Relaxed structures from a DFT study of these cases:
- GaCl3 adsorbed on a full inhibitor layer of aniline (bound by aniline → C6H6N* + ½ H2; 4.5 per nm²) on bare TiN(100)
- the reaction GaCl3 → GaCl2* + Cl* at a full inhibitor layer of aniline (bound by aniline → C6H6N* + ½ H2; 4.5 per nm²) on bare TiN(100)
- the reaction [C6H6N]* + GaCl3 → Cl* + [C6H6N]GaCl2 at a full inhibitor layer of aniline (bound by aniline → C6H6N* + ½ H2; 4.5 per nm²) on bare TiN(100)
- GaCl3 adsorbed on a full inhibitor layer of aniline (bound by aniline → C6H6N* + ½ H2; 4.5 per nm²), less one molecule per cell, on bare TiN(100)
- the reaction GaCl3 → GaCl2* + Cl* at a full inhibitor layer of aniline (bound by aniline → C6H6N* + ½ H2; 4.5 per nm²), less one molecule per cell, on bare TiN(100)

They can include metastable forms and reference structures, such as a clean host or a free molecule. Learned potentials proposed many of the starting structures, and made any amorphous part.

A slab (C42ClH42N87Ti80), relaxed in r2SCAN+rVV10 with the first 80 atoms held:
252
Lattice="13.3585 0 0 0 13.3585 0 0 0 27.5" pbc="T T F"
N 0 0 6
N 6.679 0 6
Ti 4.676 0.668 6
Ti 11.355 0.668 6
N 2.672 1.336 6
N 9.351 1.336 6
Ti 0.668 2.004 6
Ti 7.347 2.004 6
N 5.343 2.672 6
N 12.023 2.672 6
Ti 3.34 3.34 6
Ti 10.019 3.34 6
N 1.336 4.008 6
N 8.015 4.008 6
Ti 6.011 4.676 6
Ti 12.691 4.676 6
N 4.008 5.343 6
N 10.687 5.343 6
Ti 2.004 6.011 6
Ti 8.683 6.011 6
N 0 6.679 6
N 6.679 6.679 6
Ti 4.676 7.347 6
Ti 11.355 7.347 6
N 2.672 8.015 6
N 9.351 8.015 6
Ti 0.668 8.683 6
Ti 7.347 8.683 6
N 5.343 9.351 6
N 12.023 9.351 6
Ti 3.34 10.019 6
Ti 10.019 10.019 6
N 1.336 10.687 6
N 8.015 10.687 6
Ti 6.011 11.355 6
Ti 12.691 11.355 6
N 4.008 12.023 6
N 10.687 12.023 6
Ti 2.004 12.691 6
Ti 8.683 12.691 6
Ti 0 0 8.112
Ti 6.679 0 8.112
N 4.676 0.668 8.112
N 11.355 0.668 8.112
Ti 2.672 1.336 8.112
Ti 9.351 1.336 8.112
N 0.668 2.004 8.112
N 7.347 2.004 8.112
Ti 5.343 2.672 8.112
Ti 12.023 2.672 8.112
N 3.34 3.34 8.112
N 10.019 3.34 8.112
Ti 1.336 4.008 8.112
Ti 8.015 4.008 8.112
N 6.011 4.676 8.112
N 12.691 4.676 8.112
Ti 4.008 5.343 8.112
Ti 10.687 5.343 8.112
N 2.004 6.011 8.112
N 8.683 6.011 8.112
Ti 0 6.679 8.112
Ti 6.679 6.679 8.112
N 4.676 7.347 8.112
N 11.355 7.347 8.112
Ti 2.672 8.015 8.112
Ti 9.351 8.015 8.112
N 0.668 8.683 8.112
N 7.347 8.683 8.112
Ti 5.343 9.351 8.112
Ti 12.023 9.351 8.112
N 3.34 10.019 8.112
N 10.019 10.019 8.112
Ti 1.336 10.687 8.112
Ti 8.015 10.687 8.112
N 6.011 11.355 8.112
N 12.691 11.355 8.112
Ti 4.008 12.023 8.112
Ti 10.687 12.023 8.112
N 2.004 12.691 8.112
N 8.683 12.691 8.112
N -0.001 0.002 10.249
Ti 4.698 0.648 10.225
Ti 11.388 0.648 10.225
N 2.679 1.336 10.241
N 9.359 1.329 10.243
Ti 0.671 2.002 10.227
Ti 7.351 2.004 10.232
N 5.337 2.676 10.241
N 12.017 2.681 10.241
Ti 3.31 3.351 10.229
Ti 9.988 3.354 10.229
Ti 6.054 4.681 10.224
Ti 12.731 4.694 10.226
Ti 1.973 6.003 10.221
Ti 8.65 6.003 10.225
N 6.68 6.685 10.25
Ti 4.7 7.323 10.209
Ti 11.375 7.353 10.234
N 2.673 8.012 10.247
Ti 0.636 8.657 10.224
Ti 7.356 8.688 10.223
N 5.345 9.356 10.232
Ti 3.339 10.031 10.238
Ti 10.02 10.024 10.236
N 1.335 10.681 10.244
Ti 6.046 11.376 10.219
Ti 12.695 11.356 10.225
N 4.002 12.025 10.242
N 10.681 12.024 10.249
Ti 1.967 12.713 10.222
Ti 8.649 12.68 10.228
N 6.681 0.009 10.259
N 1.338 4.002 10.252
N 8.018 4.001 10.255
N 4.008 5.339 10.254
N 10.687 5.348 10.251
N 13.355 6.679 10.259
N 9.357 8.009 10.254
N 12.018 9.354 10.269
N 8.023 10.682 10.252
Ti 9.344 1.348 12.224
Ti 5.351 2.666 12.223
Ti 12.035 2.665 12.222
Ti 10.674 5.343 12.241
Ti 2.682 8.029 12.23
Ti 5.342 9.343 12.213
Ti 1.337 10.699 12.239
Ti 3.997 12.021 12.242
N 4.653 0.67 12.334
N 11.35 0.684 12.33
Ti 2.658 1.331 12.251
N 0.665 1.992 12.311
N 7.35 2.001 12.344
N 3.359 3.336 12.338
N 6.002 4.673 12.315
N 12.679 4.675 12.326
Ti 4.005 5.346 12.267
N 2.029 6.011 12.328
N 8.687 6.017 12.334
N 11.336 7.341 12.337
N 4.652 7.355 12.285
Ti 9.34 8.03 12.268
N 0.694 8.677 12.317
N 7.348 8.678 12.295
N 10.024 10.022 12.321
N 6.007 11.361 12.302
N 12.692 11.369 12.281
Ti 10.697 12.017 12.268
N 8.695 12.7 12.341
N 10.033 3.335 12.362
Ti 12.042 9.344 12.446
N 3.343 10.016 12.394
N 2.007 12.69 12.354
Ti 1.363 3.991 12.514
Ti 8.032 3.997 12.547
Ti 13.353 6.648 12.517
Ti 6.67 6.668 12.459
Ti 8.024 10.687 12.502
Ti 6.653 13.354 12.508
Ti 13.341 13.354 12.563
H 4.816 11.398 14.256
H 3.155 1.998 14.394
N 6.429 6.821 14.426
H 9.814 8.707 14.387
N 7.881 10.544 14.45
H 10.634 13.125 14.353
N 6.57 0.062 14.514
N 1.261 3.878 14.455
N 7.932 4.116 14.495
N 0.002 6.704 14.488
N 13.306 13.231 14.515
H 11.682 4.611 14.639
H 7.488 5.021 14.697
H 0.554 7.52 14.745
Cl 12.247 9.542 14.734
H 9.465 1.928 14.8
H 0.775 4.689 14.829
H 6.902 7.657 14.762
H 7.313 11.295 14.831
H 0.852 0.066 14.94
H 7.214 0.744 14.914
H 5.277 4.491 14.937
C 5.243 6.636 15.108
C 2.477 1.939 15.248
C 9.065 8.557 15.164
C 4.873 11.83 15.25
C 11.062 12.585 15.197
C 4.711 5.348 15.29
C 1.503 2.941 15.42
C 8.107 9.566 15.381
C 12.443 12.684 15.437
H 4.949 8.723 15.542
C 5.821 12.847 15.507
C 11.787 5.183 15.558
C 12.648 6.296 15.587
C 8.973 2.279 15.709
C 8.167 3.432 15.656
C 4.538 7.725 15.661
H 10.001 6.784 15.892
H 9.158 11.937 15.899
H 3.396 10.489 16.007
H 3.527 0.297 16.109
C 3.592 5.16 16.095
C 9.245 7.532 16.08
C 10.217 11.967 16.108
C 2.757 1.034 16.263
H 3.271 4.153 16.314
C 4.123 11.252 16.265
C 3.391 7.524 16.412
C 2.915 6.235 16.649
C 7.388 9.531 16.593
C 0.845 2.997 16.666
H 10.529 3.862 16.672
C 11.152 4.743 16.714
C 12.924 12.169 16.657
H 0.113 3.776 16.833
C 12.795 6.969 16.821
H 2.883 8.377 16.85
H 6.67 10.318 16.8
H 9.943 0.824 16.939
C 9.273 1.672 16.922
C 7.634 3.907 16.875
H 7.012 4.796 16.855
H 0.065 7.852 16.855
H 0.628 12.24 16.863
C 5.988 13.222 16.861
H 6.708 0.639 17.102
C 8.484 7.479 17.241
H 2.04 6.072 17.266
C 10.714 11.422 17.282
C 2.084 1.092 17.475
C 7.57 8.498 17.498
C 12.077 11.541 17.551
C 4.308 11.634 17.586
C 1.128 2.087 17.667
C 11.327 5.405 17.921
H 8.63 6.67 17.946
C 5.256 12.62 17.868
C 12.147 6.532 17.96
H 10.052 10.913 17.971
C 8.748 2.162 18.112
C 7.918 3.281 18.074
H 2.315 0.382 18.259
H 6.985 8.488 18.411
H 3.733 11.174 18.381
H 12.484 11.118 18.463
H 0.598 2.16 18.61
H 10.828 5.048 18.814
H 12.279 7.078 18.887
H 5.42 12.933 18.893
H 7.497 3.678 18.992
H 8.991 1.682 19.052

A molecule (C6Cl2GaH6N), relaxed in r2SCAN+rVV10:
16
C6Cl2GaH6N
N -0.102 1.546 -0.795
C 0.168 0.296 -0.234
C -0.785 -0.394 0.52
C -0.481 -1.634 1.062
C 0.768 -2.211 0.868
C 1.717 -1.527 0.118
C 1.425 -0.287 -0.429
H 0.674 1.926 -1.319
H -1.765 0.039 0.681
H -1.233 -2.153 1.644
H 0.999 -3.179 1.294
H 2.697 -1.96 -0.045
H 2.172 0.24 -1.012
Ga -1.546 2.618 -0.756
Cl -1.332 4.436 -1.815
Cl -3.376 2.242 0.216

A slab (C42Cl3GaH42N87Ti80), relaxed in r2SCAN+rVV10 with the first 80 atoms held:
255
Lattice="13.3585 0 0 0 13.3585 0 0 0 27.5" pbc="T T F"
N 0 0 6
N 6.679 0 6
Ti 4.676 0.668 6
Ti 11.355 0.668 6
N 2.672 1.336 6
N 9.351 1.336 6
Ti 0.668 2.004 6
Ti 7.347 2.004 6
N 5.343 2.672 6
N 12.023 2.672 6
Ti 3.34 3.34 6
Ti 10.019 3.34 6
N 1.336 4.008 6
N 8.015 4.008 6
Ti 6.011 4.676 6
Ti 12.691 4.676 6
N 4.008 5.343 6
N 10.687 5.343 6
Ti 2.004 6.011 6
Ti 8.683 6.011 6
N 0 6.679 6
N 6.679 6.679 6
Ti 4.676 7.347 6
Ti 11.355 7.347 6
N 2.672 8.015 6
N 9.351 8.015 6
Ti 0.668 8.683 6
Ti 7.347 8.683 6
N 5.343 9.351 6
N 12.023 9.351 6
Ti 3.34 10.019 6
Ti 10.019 10.019 6
N 1.336 10.687 6
N 8.015 10.687 6
Ti 6.011 11.355 6
Ti 12.691 11.355 6
N 4.008 12.023 6
N 10.687 12.023 6
Ti 2.004 12.691 6
Ti 8.683 12.691 6
Ti 0 0 8.112
Ti 6.679 0 8.112
N 4.676 0.668 8.112
N 11.355 0.668 8.112
Ti 2.672 1.336 8.112
Ti 9.351 1.336 8.112
N 0.668 2.004 8.112
N 7.347 2.004 8.112
Ti 5.343 2.672 8.112
Ti 12.023 2.672 8.112
N 3.34 3.34 8.112
N 10.019 3.34 8.112
Ti 1.336 4.008 8.112
Ti 8.015 4.008 8.112
N 6.011 4.676 8.112
N 12.691 4.676 8.112
Ti 4.008 5.343 8.112
Ti 10.687 5.343 8.112
N 2.004 6.011 8.112
N 8.683 6.011 8.112
Ti 0 6.679 8.112
Ti 6.679 6.679 8.112
N 4.676 7.347 8.112
N 11.355 7.347 8.112
Ti 2.672 8.015 8.112
Ti 9.351 8.015 8.112
N 0.668 8.683 8.112
N 7.347 8.683 8.112
Ti 5.343 9.351 8.112
Ti 12.023 9.351 8.112
N 3.34 10.019 8.112
N 10.019 10.019 8.112
Ti 1.336 10.687 8.112
Ti 8.015 10.687 8.112
N 6.011 11.355 8.112
N 12.691 11.355 8.112
Ti 4.008 12.023 8.112
Ti 10.687 12.023 8.112
N 2.004 12.691 8.112
N 8.683 12.691 8.112
N 0 0.005 10.237
Ti 11.35 0.65 10.218
Ti 4.691 0.657 10.227
N 2.677 1.329 10.24
N 9.353 1.333 10.236
Ti 0.689 2.036 10.216
Ti 7.353 1.995 10.233
N 5.34 2.678 10.238
N 12.017 2.679 10.239
Ti 3.315 3.344 10.224
Ti 9.987 3.36 10.223
Ti 6.06 4.688 10.229
Ti 12.725 4.697 10.221
N 4.006 5.342 10.244
N 10.686 5.351 10.25
Ti 1.957 6.001 10.22
Ti 8.644 6.002 10.227
Ti 4.696 7.333 10.215
Ti 11.384 7.348 10.238
N 2.671 8.007 10.236
N 9.361 8.012 10.241
Ti 0.657 8.686 10.246
Ti 7.35 8.672 10.235
N 5.339 9.359 10.238
Ti 3.308 10.031 10.214
Ti 10.014 10.044 10.248
N 8.019 10.676 10.249
Ti 12.717 11.327 10.23
Ti 6.045 11.374 10.237
N 4.012 12.022 10.242
N 10.689 12.022 10.25
Ti 1.993 12.68 10.221
Ti 8.653 12.68 10.228
N 6.678 0.005 10.259
N 1.338 4.011 10.253
N 8.017 4 10.259
N 6.676 6.684 10.258
N 13.356 6.69 10.264
N 12.016 9.351 10.261
N 1.336 10.682 10.256
Ti 9.354 1.339 12.224
Ti 5.355 2.659 12.217
Ti 12.036 2.668 12.215
Ti 3.995 5.346 12.232
Ti 10.674 5.344 12.241
Ti 2.657 8.021 12.222
Ti 9.357 8.024 12.23
Ti 5.344 9.342 12.217
Ti 4.004 12.032 12.237
Ti 13.353 13.353 12.22
N 4.655 0.669 12.333
N 11.364 0.695 12.318
Ti 2.65 1.344 12.268
N 0.658 1.994 12.321
N 7.351 1.998 12.335
N 3.365 3.34 12.323
N 6.003 4.674 12.329
N 12.681 4.676 12.329
N 2.018 6.013 12.336
N 8.69 6.014 12.341
N 11.333 7.341 12.346
N 4.637 7.351 12.308
N 7.337 8.677 12.336
Ti 12.029 9.372 12.321
N 3.36 10.011 12.319
N 10.03 10.014 12.343
N 12.701 11.37 12.332
Ti 10.692 12.037 12.297
N 2.002 12.704 12.333
N 8.694 12.698 12.319
N 10.034 3.334 12.353
N 0.68 8.688 12.353
Ti 8.027 10.675 12.403
N 6.002 11.356 12.355
Ti 1.366 3.997 12.509
Ti 8.041 3.992 12.549
Ti 6.637 6.666 12.49
Ti 13.332 6.652 12.54
Ti 1.38 10.699 12.531
Ti 6.664 13.34 12.539
H 3.221 1.911 14.307
H 8.661 8.085 14.343
H 2.967 8.487 14.383
N 6.633 0.143 14.514
N 1.359 3.835 14.475
N 7.993 4.028 14.516
H 4.902 4.592 14.474
N 13.33 6.7 14.51
N 6.436 6.806 14.487
N 8.141 10.706 14.495
N 1.547 10.802 14.499
H 11.569 4.653 14.579
H 9.445 1.758 14.722
H 5.452 11.106 14.703
H 7.099 1.009 14.78
H 7.543 4.91 14.759
H 0.639 7.408 14.816
H 6.896 7.65 14.81
H 7.962 11.66 14.812
Cl 10.924 12.637 14.845
H 0.843 4.591 14.92
H 1.172 11.673 14.869
C 2.426 1.723 15.034
Cl 12.01 9.417 15.097
C 1.509 2.764 15.311
C 8.873 8.548 15.3
C 4.964 5.101 15.432
C 2.556 8.749 15.356
C 11.726 5.165 15.526
C 5.753 6.263 15.548
C 8.615 9.944 15.459
C 1.881 9.971 15.533
C 12.638 6.234 15.6
C 5.416 11.693 15.614
C 6.008 12.972 15.624
C 9.019 2.128 15.654
C 8.26 3.314 15.655
H 3.296 13.223 15.669
C 2.553 0.625 15.882
H 9.368 6.679 16.169
H 3.317 6.961 16.236
C 9.218 7.74 16.345
Ga 10.98 10.949 16.287
H 3.76 3.631 16.416
C 2.834 7.909 16.425
C 0.755 2.657 16.5
C 4.351 4.531 16.541
H 10.472 3.808 16.594
C 11.12 4.666 16.673
H 4.425 10.164 16.735
C 5.971 0.34 16.832
H 9.954 0.591 16.809
C 9.331 1.474 16.839
H 0.065 3.454 16.751
C 5.868 6.834 16.837
C 9.003 10.489 16.758
C 4.854 11.159 16.766
H 6.4 1.337 16.858
C 7.814 3.784 16.912
H 7.234 4.697 16.95
C 12.864 6.801 16.874
C 1.535 10.31 16.856
C 1.774 0.528 17.026
H 0.185 7.639 16.954
H 6.447 7.744 16.956
H 1.001 11.236 17.021
H 8.609 11.479 16.995
C 0.884 1.56 17.33
C 9.357 8.247 17.662
C 2.491 8.273 17.721
H 1.897 13.049 17.698
C 4.501 5.093 17.804
C 11.37 5.225 17.919
C 5.266 6.25 17.938
C 1.841 9.489 17.924
C 9.222 9.586 17.867
C 12.247 6.304 18.005
C 4.838 11.884 17.952
C 5.395 13.161 17.97
C 8.891 1.96 18.064
C 8.124 3.122 18.085
Cl 11.936 11.664 18.089
H 0.284 1.506 18.231
H 2.708 7.609 18.547
H 9.58 7.571 18.475
H 4.027 4.637 18.664
H 10.895 4.814 18.802
H 4.389 11.462 18.842
H 5.378 0.392 18.88
H 5.385 6.715 18.91
H 1.548 9.794 18.923
H 9.342 10.017 18.853
H 9.147 1.442 18.98
H 7.765 3.525 19.025
H 12.458 6.766 18.965

A slab (C42Cl3GaH42N87Ti80), relaxed in r2SCAN+rVV10 with the first 80 atoms held:
255
Lattice="13.3585 0 0 0 13.3585 0 0 0 27.5" pbc="T T F"
N 0 0 6
N 6.679 0 6
Ti 4.676 0.668 6
Ti 11.355 0.668 6
N 2.672 1.336 6
N 9.351 1.336 6
Ti 0.668 2.004 6
Ti 7.347 2.004 6
N 5.343 2.672 6
N 12.023 2.672 6
Ti 3.34 3.34 6
Ti 10.019 3.34 6
N 1.336 4.008 6
N 8.015 4.008 6
Ti 6.011 4.676 6
Ti 12.691 4.676 6
N 4.008 5.343 6
N 10.687 5.343 6
Ti 2.004 6.011 6
Ti 8.683 6.011 6
N 0 6.679 6
N 6.679 6.679 6
Ti 4.676 7.347 6
Ti 11.355 7.347 6
N 2.672 8.015 6
N 9.351 8.015 6
Ti 0.668 8.683 6
Ti 7.347 8.683 6
N 5.343 9.351 6
N 12.023 9.351 6
Ti 3.34 10.019 6
Ti 10.019 10.019 6
N 1.336 10.687 6
N 8.015 10.687 6
Ti 6.011 11.355 6
Ti 12.691 11.355 6
N 4.008 12.023 6
N 10.687 12.023 6
Ti 2.004 12.691 6
Ti 8.683 12.691 6
Ti 0 0 8.112
Ti 6.679 0 8.112
N 4.676 0.668 8.112
N 11.355 0.668 8.112
Ti 2.672 1.336 8.112
Ti 9.351 1.336 8.112
N 0.668 2.004 8.112
N 7.347 2.004 8.112
Ti 5.343 2.672 8.112
Ti 12.023 2.672 8.112
N 3.34 3.34 8.112
N 10.019 3.34 8.112
Ti 1.336 4.008 8.112
Ti 8.015 4.008 8.112
N 6.011 4.676 8.112
N 12.691 4.676 8.112
Ti 4.008 5.343 8.112
Ti 10.687 5.343 8.112
N 2.004 6.011 8.112
N 8.683 6.011 8.112
Ti 0 6.679 8.112
Ti 6.679 6.679 8.112
N 4.676 7.347 8.112
N 11.355 7.347 8.112
Ti 2.672 8.015 8.112
Ti 9.351 8.015 8.112
N 0.668 8.683 8.112
N 7.347 8.683 8.112
Ti 5.343 9.351 8.112
Ti 12.023 9.351 8.112
N 3.34 10.019 8.112
N 10.019 10.019 8.112
Ti 1.336 10.687 8.112
Ti 8.015 10.687 8.112
N 6.011 11.355 8.112
N 12.691 11.355 8.112
Ti 4.008 12.023 8.112
Ti 10.687 12.023 8.112
N 2.004 12.691 8.112
N 8.683 12.691 8.112
N 0 0.005 10.237
Ti 11.349 0.65 10.217
Ti 4.69 0.657 10.227
N 2.678 1.33 10.242
N 9.353 1.333 10.235
Ti 0.69 2.035 10.215
Ti 7.353 1.995 10.233
N 5.341 2.677 10.238
N 12.018 2.679 10.239
Ti 3.316 3.344 10.225
Ti 9.987 3.359 10.223
Ti 6.059 4.688 10.229
Ti 12.725 4.697 10.221
N 4.006 5.342 10.244
N 10.686 5.35 10.25
Ti 1.958 6.003 10.221
Ti 8.645 6.003 10.227
Ti 4.696 7.333 10.216
Ti 11.383 7.348 10.238
N 2.671 8.008 10.237
N 9.361 8.012 10.241
Ti 0.657 8.686 10.247
Ti 7.35 8.672 10.235
N 5.339 9.357 10.238
Ti 3.309 10.03 10.215
Ti 10.014 10.043 10.246
N 8.018 10.677 10.248
Ti 12.717 11.326 10.229
Ti 6.043 11.373 10.237
N 4.012 12.021 10.242
N 10.69 12.022 10.249
Ti 1.994 12.682 10.222
Ti 8.654 12.68 10.227
N 6.678 0.005 10.259
N 1.338 4.011 10.253
N 8.017 4 10.259
N 6.676 6.683 10.258
N 13.356 6.689 10.264
N 12.016 9.351 10.261
N 1.337 10.682 10.256
Ti 9.354 1.339 12.223
Ti 5.356 2.659 12.217
Ti 12.036 2.667 12.215
Ti 3.997 5.346 12.233
Ti 10.675 5.344 12.241
Ti 2.656 8.021 12.225
Ti 9.356 8.025 12.229
Ti 5.345 9.342 12.218
Ti 4.004 12.032 12.238
Ti 13.354 13.354 12.22
N 4.655 0.669 12.335
N 11.365 0.695 12.317
Ti 2.651 1.345 12.273
N 0.658 1.993 12.317
N 7.351 1.997 12.333
N 3.365 3.342 12.325
N 6.003 4.673 12.328
N 12.68 4.676 12.329
N 2.017 6.013 12.337
N 8.69 6.014 12.341
N 11.333 7.341 12.346
N 4.637 7.351 12.31
N 7.337 8.677 12.336
Ti 12.028 9.371 12.321
N 3.36 10.012 12.319
N 10.03 10.014 12.342
N 12.701 11.37 12.332
Ti 10.692 12.036 12.296
N 2.002 12.704 12.334
N 8.695 12.698 12.318
N 10.035 3.334 12.353
N 0.679 8.688 12.352
Ti 8.027 10.677 12.403
N 6.002 11.356 12.354
Ti 1.365 4.001 12.506
Ti 8.041 3.991 12.548
Ti 6.638 6.665 12.491
Ti 13.331 6.653 12.541
Ti 1.378 10.699 12.531
Ti 6.664 13.34 12.536
H 3.238 1.942 14.321
H 8.659 8.097 14.349
H 3.003 8.506 14.374
N 6.639 0.14 14.512
N 1.338 3.825 14.471
N 7.987 4.016 14.514
H 4.882 4.596 14.455
N 13.326 6.699 14.508
N 6.438 6.795 14.488
N 8.139 10.717 14.491
N 1.535 10.79 14.497
H 11.542 4.668 14.583
H 9.483 1.775 14.719
H 5.45 11.105 14.703
H 7.11 1.002 14.779
H 7.526 4.892 14.759
H 0.645 7.399 14.814
H 6.911 7.629 14.819
H 7.959 11.672 14.803
Cl 10.932 12.638 14.842
H 0.805 4.566 14.919
H 1.149 11.655 14.872
C 2.423 1.719 15.016
Cl 11.998 9.417 15.097
C 1.473 2.733 15.285
C 8.863 8.561 15.308
C 2.568 8.745 15.343
C 4.947 5.097 15.417
C 11.704 5.185 15.528
C 5.749 6.249 15.544
C 1.872 9.954 15.526
C 8.608 9.958 15.46
C 9.039 2.128 15.649
C 12.629 6.243 15.599
C 5.408 11.696 15.61
C 6.005 12.973 15.62
H 3.315 13.228 15.646
C 8.257 3.299 15.651
C 2.546 0.607 15.847
H 9.349 6.695 16.187
H 3.348 6.961 16.212
Ga 10.974 10.953 16.287
C 0.671 2.578 16.434
H 3.721 3.636 16.385
C 9.202 7.757 16.358
C 2.85 7.899 16.406
C 4.324 4.526 16.52
H 10.429 3.851 16.602
H 13.308 3.351 16.673
C 11.089 4.7 16.677
H 4.402 10.176 16.731
C 5.963 0.346 16.825
H 10.001 0.609 16.806
H 6.397 1.34 16.85
C 9.357 1.477 16.835
C 5.868 6.807 16.838
C 1.507 10.273 16.849
C 8.992 10.508 16.757
C 4.835 11.169 16.76
C 7.792 3.754 16.906
H 7.193 4.654 16.944
C 12.86 6.812 16.871
H 0.191 7.642 16.946
C 1.726 0.466 16.957
H 6.457 7.71 16.966
H 0.95 11.184 17.017
H 8.603 11.502 16.987
C 0.794 1.465 17.244
H 1.85 12.979 17.618
C 2.494 8.246 17.703
C 9.335 8.269 17.673
C 4.479 5.075 17.787
C 11.343 5.262 17.92
C 5.258 6.222 17.933
C 1.821 9.448 17.912
C 9.204 9.609 17.871
C 4.811 11.901 17.942
C 12.234 6.331 18.003
C 5.374 13.175 17.96
H 0.157 1.373 18.116
C 8.9 1.948 18.058
C 8.108 3.094 18.079
Cl 11.928 11.663 18.093
H 2.715 7.577 18.525
H 9.551 7.596 18.491
H 3.996 4.619 18.643
H 10.861 4.862 18.804
H 4.352 11.485 18.831
H 5.351 0.411 18.867
H 5.38 6.677 18.909
H 1.514 9.739 18.911
H 9.323 10.044 18.856
H 9.161 1.433 18.974
H 7.734 3.485 19.019
H 12.449 6.795 18.96
